Calculated properties

Compound  System  Method  Remark  Stable charge with the Fermi level at the VBM of Si [e]  Stable charge with the Fermi level at the CBM of Si [e]
Si vacancy defect near the (001) Si/Si₄O₅N₂ interface  5.0 Å into the Si from interface 2, at a site bonded to 4 Si  HISS  one site in one model; shallow levels aren't counted; the defect moves or rebonds away from this site; a nearby site is lower; a lower state of another sort isn't counted  1  -1
Si vacancy close to the Si(001)/SiO₂ interface in model no. 3  8.8 Å into the Si from interface 2, at a site bonded to 4 Si  HSE06  one site in one model; shallow levels aren't counted; a nearby site is lower; a lower state of another sort isn't counted; the defect moves or rebonds away from this site; the carrier is trapped on other atoms nearby  1  -2
interstitial H near the interface of HfO2/SiO2 on Si(110)  2.7 Å into the amorphous SiO2 from interface 4, the lower (110) face of Si against SiO2, bonded to 1 O at charge +1, bonded to 1 H at charge -1  TASK  one site in one model; shallow levels aren't counted; the defect moves or rebonds away from this site; its depth differs with its charge  1  -1
interstitial H near the Si₃N₄/Si(001) interface  1.0 Å into the Si from interface 1, bonded to 1 N at charge +1, bonded to 1 Si at charge -1  TASK  one site in one model; shallow levels aren't counted  1  -1
an O vacancy near the interface of Hf0.5Zr0.5O2/SiO2 on Si(001)  1.7 Å into the amorphous SiO2 from interface 3, the second interface of SiO2 with Hf0.5Zr0.5O2, at a site bonded to 2 Si  HSE06  one site in one model; shallow levels aren't counted  2  0.00
V_O–H complex near the Si(001)/Al₂O₃ interface  0.2 Å into the amorphous Al2O3 from interface 1, the upper (001) face of Si against Al2O3  HISS  one site in one model; shallow levels aren't counted; its depth differs with its charge  1  -1